Computed values

Calculations on single Co atom on freestanding 1T-SnS2 monolayer with two S vacancies at nearest sites on opposite faces with rev-vdW-DF2 on r²SCAN+rVV10 geometries (remark: the same calculation in r2SCAN+rVV10 missed its lab check) yield a binding energy at the most stable site, relative to the free atom (positive = bound) of 4.78 eV, a saddle-point energy for passing through, measured from the free-atom limit of -2.99 eV, an energy of the lowest-energy site referenced to the adatom on the pristine sheet of -0.30 eV and an energy change from an adatom on the pristine sheet to the transition state for crossing the sheet of 1.49 eV.
With RPBE on rescaled r²SCAN geometries, we obtain for the In-Pd pair (In on Cu's site and Pd on Cu's site) in Cu in Fm-3m (108-site supercell, 4.41 Å apart, on lattice sites 4.37 Å apart, sharing 2 host neighbours) (remark: the same calculation in r2SCAN missed its lab check on indium's pairs in Cu and Ag) a binding energy of the complex (positive if association is favoured) of 0.021 eV.
With rev-vdW-DF2 on r²SCAN+rVV10 geometries, we obtain for one Pb atom on free-standing monolayer 1H-MoS2 with two S vacancies, one in each face and as close as they can be (remark: the same calculation in r2SCAN+rVV10 missed its lab check) a binding energy at the most stable site, relative to the free atom (positive = bound) of 3.05 eV, a saddle-point energy for passing through, measured from the free-atom limit of 1.53 eV, an energy of the lowest-energy site referenced to the adatom on the pristine sheet of -1.89 eV and an energy change from an adatom on the pristine sheet to the transition state for crossing the sheet of 2.69 eV.
Calculations on the Ti_Mo + H_i defect complex in Mo in Im-3m (separated by 2.81 Å, 2 host atoms adjacent to both, 4 Mo around H, 108-site supercell) with PBEsol on rescaled r²SCAN geometries (remark: not checked against measurements) yield a binding energy of the complex (positive if association is favoured) of 0.091 eV.
Calculations on one Cs atom on suspended graphene with a tetravacancy of one C and its three nearest neighbours, mono-H-terminated at all 6 rim atoms with RPBE on r²SCAN+rVV10 geometries (remark: the same calculation in r2SCAN+rVV10 missed its lab check) yield a binding energy at the most stable site, relative to the free atom (positive = bound) of 1.65 eV, a saddle-point energy for passing through, measured from the free-atom limit of 1.42 eV, an energy of the lowest-energy site referenced to the adatom on the pristine sheet of -0.56 eV and an energy change from an adatom on the pristine sheet to the transition state for crossing the sheet of 2.51 eV.
With PBEsol on rescaled r²SCAN geometries, we obtain for the Ti_Al–Ti_Al defect pair in NiAl in Pm-3m (structure type: CsCl, supercell: 108 sites, pair distance: 2.95 Å, site-to-site distance: 2.86 Å, shared host neighbors: 4) (remark: not checked against measurements) a binding energy of the complex (positive if association is favoured) of -0.183 eV.
With PBEsol on rescaled r²SCAN geometries, we obtain for the Si_Al + N_i defect complex in Al in Fm-3m (periodic simulation cell of 108 sites) (remark: not checked against measurements; takes r2SCAN's k-mesh correction, which is too large for this functional) a binding energy of the lowest-energy configuration found (positive = attractive) of 0.041 eV.
Calculations on one Sb atom on free-standing graphene with a four-atom hole (one C and its three neighbours) with r²SCAN+rVV10 (remark: this method missed its lab check) yield a binding energy at the most stable site, relative to the free atom (positive = bound) of 2.34 eV, a saddle-point energy for passing through, measured from the free-atom limit of -0.45 eV, an energy change on moving one Sb atom from the bulk to its most stable site of 0.45 eV, an energy of the penetration transition state referenced to bulk Sb of 2.34 eV, an energy of the lowest-energy site referenced to the adatom on the pristine sheet of -2.18 eV and an energy change from an adatom on the pristine sheet to the transition state for crossing the sheet of -0.29 eV.
Calculations on one Cd atom on a free-standing 1H-TaS2 monolayer with a top-bottom S vacancy pair at the closest possible separation with RPBE on rev-vdW-DF2 geometries (remark: the same calculation in r2SCAN+rVV10 missed its lab check) yield a binding energy at the most stable site, relative to the free atom (positive = bound) of 0.79 eV, a saddle-point energy for passing through, measured from the free-atom limit of 1.99 eV, an energy of the lowest-energy site referenced to the adatom on the pristine sheet of -0.78 eV and an energy change from an adatom on the pristine sheet to the transition state for crossing the sheet of 2.00 eV.
With rev-vdW-DF2 on r²SCAN+rVV10 geometries, we obtain for 1H-MoS2 monolayer, free-standing, with two side-by-side S vacancies in the upper S plane and one Fe atom (remark: the same calculation in r2SCAN+rVV10 missed its lab check) a binding energy at the most stable site, relative to the free atom (positive = bound) of 4.02 eV, a saddle-point energy for passing through, measured from the free-atom limit of -1.58 eV, an energy of the lowest-energy site referenced to the adatom on the pristine sheet of -1.74 eV and an energy change from an adatom on the pristine sheet to the transition state for crossing the sheet of 0.70 eV.
With RPBE on r²SCAN+rVV10 geometries, we obtain for one Zr atom on free-standing monolayer 1H-MoS2 with one S vacancy in the upper face (remark: the same calculation in r2SCAN+rVV10 missed its lab check) a binding energy at the most stable site, relative to the free atom (positive = bound) of 5.99 eV, a saddle-point energy for passing through, measured from the free-atom limit of -0.97 eV, an energy of the lowest-energy site referenced to the adatom on the pristine sheet of -3.47 eV and an energy change from an adatom on the pristine sheet to the transition state for crossing the sheet of 1.55 eV.
With rev-vdW-DF2 on r²SCAN+rVV10 geometries, we obtain for free-standing h-BN monolayer with one six-membered ring removed, plus one Cu adatom (remark: the same calculation in r2SCAN+rVV10 missed its lab check) a binding energy at the most stable site, relative to the free atom (positive = bound) of 3.80 eV and an energy of the lowest-energy site referenced to the adatom on the pristine sheet of -3.45 eV.
Calculations on single Ti atom on freestanding pristine monolayer 1H-TaS2 with r²SCAN+rVV10 on rev-vdW-DF2 geometries (remark: this method missed its lab check; noisy, as this method makes the sheet falsely magnetic) yield a binding energy at the most stable site, relative to the free atom (positive = bound) of 5.79 eV and a saddle-point energy for passing through, measured from the free-atom limit of -1.95 eV.
With HSE06+rVV10 on r²SCAN+rVV10 geometries, we obtain for 1T-PtS2 monolayer, free-standing, with one top-side S point vacancy and one Mn atom (remark: the same calculation in r2SCAN+rVV10 missed its lab check; a lower state that displaces an atom of the sheet isn't counted) a binding energy at the most stable site, relative to the free atom (positive = bound) of 3.67 eV and an energy of the lowest-energy site referenced to the adatom on the pristine sheet of -1.33 eV.
With r²SCAN+rVV10, we obtain for one Mo atom on free-standing monolayer 1H-WS2 with two neighbouring empty S columns (remark: this method missed its lab check) a binding energy at the most stable site, relative to the free atom (positive = bound) of 4.10 eV, a saddle-point energy for passing through, measured from the free-atom limit of -1.90 eV, an energy change on moving one Mo atom from the bulk to its most stable site of 1.89 eV, an energy of the penetration transition state referenced to bulk Mo of 4.09 eV, an energy of the lowest-energy site referenced to the adatom on the pristine sheet of -3.29 eV and an energy change from an adatom on the pristine sheet to the transition state for crossing the sheet of -1.09 eV.
Calculations on one Au atom on free-standing monolayer 1H-MoS2 with two neighbouring S vacancies in the upper face with RPBE on r²SCAN+rVV10 geometries (remark: the same calculation in r2SCAN+rVV10 missed its lab check) yield a binding energy at the most stable site, relative to the free atom (positive = bound) of 2.02 eV, a saddle-point energy for passing through, measured from the free-atom limit of 2.99 eV, an energy of the lowest-energy site referenced to the adatom on the pristine sheet of -1.69 eV and an energy change from an adatom on the pristine sheet to the transition state for crossing the sheet of 3.32 eV.
Calculations on Cs adatom on a free-standing 1H-TaS2 monolayer containing a single top-layer S vacancy with rev-vdW-DF2 (remark: the same calculation in r2SCAN+rVV10 missed its lab check; a site away from the opening is lower) yield a binding energy at the most stable site, relative to the free atom (positive = bound) of 3.37 eV, an energy change on moving one Cs atom from the bulk to its most stable site of -2.65 eV and an energy of the lowest-energy site referenced to the adatom on the pristine sheet of 0.24 eV.
With RPBE on r²SCAN+rVV10 geometries, we obtain for 1H-MoS2 monolayer, free-standing, with two side-by-side S vacancies in the upper S plane and one Al atom (remark: the same calculation in r2SCAN+rVV10 missed its lab check) a binding energy at the most stable site, relative to the free atom (positive = bound) of 2.16 eV, a saddle-point energy for passing through, measured from the free-atom limit of 0.68 eV, an energy of the lowest-energy site referenced to the adatom on the pristine sheet of -1.17 eV and an energy change from an adatom on the pristine sheet to the transition state for crossing the sheet of 1.68 eV.
Calculations on one Ru atom on free-standing monolayer h-BN with a six-atom hole (one ring) whose 6 rim atoms each carry one H with RPBE on r²SCAN+rVV10 geometries (remark: the same calculation in r2SCAN+rVV10 missed its lab check; a lower site may be missing; the atom pulls one of the sheet's from its place; a lower state that displaces an atom of the sheet isn't counted) yield a binding energy at the most stable site, relative to the free atom (positive = bound) of 1.31 eV and an energy of the lowest-energy site referenced to the adatom on the pristine sheet of -0.96 eV.
With HSE06+rVV10 on r²SCAN+rVV10 geometries, we obtain for one Pt atom on free-standing monolayer 1H-WSe2 with two neighbouring empty Se columns (remark: the same calculation in r2SCAN+rVV10 missed its lab check) a binding energy at the most stable site, relative to the free atom (positive = bound) of 5.65 eV, a saddle-point energy for passing through, measured from the free-atom limit of -4.81 eV, an energy of the lowest-energy site referenced to the adatom on the pristine sheet of -3.07 eV and an energy change from an adatom on the pristine sheet to the transition state for crossing the sheet of -2.23 eV.
With RPBE on r²SCAN+rVV10 geometries, we obtain for one Ni atom on free-standing pristine graphene, at 4% biaxial tension (remark: the same calculation in r2SCAN+rVV10 missed its lab check) a binding energy at the most stable site, relative to the free atom (positive = bound) of 1.20 eV and a saddle-point energy for passing through, measured from the free-atom limit of 4.27 eV.
With HSE06+rVV10 on r²SCAN+rVV10 geometries, we obtain for one Ni atom on suspended single-layer 1H-WSe2 containing one W vacancy (remark: the same calculation in r2SCAN+rVV10 missed its lab check) a binding energy at the most stable site, relative to the free atom (positive = bound) of 6.42 eV and an energy of the lowest-energy site referenced to the adatom on the pristine sheet of -4.64 eV.
With rev-vdW-DF2 on r²SCAN+rVV10 geometries, we obtain for one Ru atom on suspended single-layer 1H-MoS2 containing one Mo vacancy (remark: the same calculation in r2SCAN+rVV10 missed its lab check) a binding energy at the most stable site, relative to the free atom (positive = bound) of 11.38 eV, a saddle-point energy for passing through, measured from the free-atom limit of -6.14 eV, an energy of the lowest-energy site referenced to the adatom on the pristine sheet of -8.19 eV and an energy change from an adatom on the pristine sheet to the transition state for crossing the sheet of -2.94 eV.
With HSE06+rVV10 on r²SCAN+rVV10 geometries, we obtain for Bi adatom on substrate-free graphene with a V2 (divacancy) defect (remark: the same calculation in r2SCAN+rVV10 missed its lab check) a binding energy at the most stable site, relative to the free atom (positive = bound) of 3.38 eV, a saddle-point energy for passing through, measured from the free-atom limit of -1.07 eV, an energy of the lowest-energy site referenced to the adatom on the pristine sheet of -3.18 eV and an energy change from an adatom on the pristine sheet to the transition state for crossing the sheet of -0.87 eV.